Calculations on tetragonal ordered InAs0.8Sb0.2 (No. 119) (uniaxial strain ∥ [001]: +0.8%) with PET-OMAD-S+D3(BJ) (machine-learned potential) yield a lowest optical phonon at the zone centre (negative if imaginary) of 34.40 cm⁻¹.
Calculations on monoclinic Ga4NPAs2 (No. 6) with GFN1-xTB (tight binding) (remark: without LO-TO splitting) yield a highest zone-center phonon frequency of 374 cm-1.
Calculations on CdHg2ZnTe4 (P-4m2) (+1% biaxial strain in the (110) plane) with PBEsol yield an energy relative to the unstrained cell of 0.783 meV/atom and a mean in-plane stress, positive in tension of 0.405 GPa.
Calculations on tetragonal K2CdSiO4 (No. 82) with PBEsol yield a calculated smallest direct gap of 3.128 eV.
Calculations on tetragonal CoNi2Ru (No. 139) with SevenNet-0 (machine-learned potential) yield a volume of 11.7 Å³/atom.
With LDA (VWN), we obtain for tetragonal NaClF (No. 139) a calculated smallest direct gap of 1.867 eV.
Calculations on cubic TiCoNiAl (No. 216) with HSE03 yield a largest spin moment on one atom of 1.618 μB.
With PBEsol, we obtain for trigonal CaInVF6 (No. 149) (remark: without LO-TO splitting) a highest zone-center phonon frequency of 488 cm-1.